DFT results

r2SCAN+SOC predicts that La4Bi3Te in Pmmm (remark: doubtful: it includes the strain energy of another functional's geometry) has an energy relative to the I4/mmm order of 2.240 meV/atom.
DFT-LDA gives Cs₃FH₂ in Cmcm (remark: doubtful: it includes the strain energy of another functional's geometry) an energy relative to the I4/mmm order of -2.472 meV/atom.
PET-OMat-S (machine-learned potential) predicts that AlNbW₂ in P4/mmm (ordered P4/mmm structure with 67% unlike-atom pairs) has an energy relative to the I4/mmm order of -78.47 meV/atom.
MS-PBEl gives MoNb₆Ru in Pmmm (remark: doubtful: it includes the strain energy of another functional's geometry) an energy relative to the I4/mmm order of 2.656 meV/atom.
r2SCAN meta-GGA predicts that Al₂FeV in Cccm (remark: doubtful: it includes the strain energy of another functional's geometry) has an energy relative to the I4/mmm order of 52.06 meV/atom.
vdW-DF-C09 predicts that CS₂Sc₄Se in F222 (remark: doubtful: it includes the strain energy of another functional's geometry) has an energy relative to the I4/mmm order of 23.24 meV/atom.
DFT (PBEsol) predicts that N₃Sc₂Ti in Cmmm (remark: doubtful) has an energy relative to the I4/mmm order of 4.657 meV/atom.
r2SCAN meta-GGA predicts that Sr6ZnAl in Cmmm (remark: doubtful) has an energy relative to the I4/mmm order of -1.727 meV/atom.
HSE06 hybrid DFT gives GaIn₂PtZr₄ in I4mm (remark: doubtful: it includes the strain energy of another functional's geometry) an energy relative to the I4/mmm order of -1.289 meV/atom.
r2SCAN meta-GGA predicts that AgBiSb2Te4 in Cmmm (remark: doubtful) has an energy relative to the I4/mmm order of -15.90 meV/atom.
optPBE-vdW gives CuMg₄Pd₃ in Cmmm (remark: doubtful: it includes the strain energy of another functional's geometry) an energy relative to the I4/mmm order of 0.024 meV/atom.
HSE06 hybrid DFT predicts that In2AlSb3 in Cmmm (remark: doubtful: it includes the strain energy of another functional's geometry) has an energy relative to the I4/mmm order of 2.798 meV/atom.
BEEF-vdW gives Mg2Sc2Pd3Pt9 in Fmm2 (remark: doubtful: it includes the strain energy of another functional's geometry) an energy relative to the I4/mmm order of 0.629 meV/atom.
r2SCAN meta-GGA predicts that Cs2NaLaBr2Cl4 in P4/mmm (P4/mmm order with 33% unlike pairs) (remark: doubtful: it includes the strain energy of another functional's geometry) has an energy relative to the I4/mmm order of 51.82 meV/atom.
PET-OMat-S (machine-learned potential) gives CdS₃Sn₂ in Cmmm (remark: doubtful: it includes the strain energy of another functional's geometry) an energy relative to the I4/mmm order of 17.43 meV/atom.
PBEsol+U predicts that Li₃O₄U in Cmmm (remark: doubtful: it includes the strain energy of another functional's geometry) has an energy relative to the I4/mmm order of 62.95 meV/atom.
BEEF-vdW gives TiRu4Al3 in Cmcm (remark: doubtful: it includes the strain energy of another functional's geometry) an energy relative to the I4/mmm order of 2.177 meV/atom.